Calculations on the (100) facet of Mg2C3 (magnesium sesquicarbide) (No. 12) (film thickness 4.7 Å) with HSE06 yield a calculated energy band gap of 2.21 eV.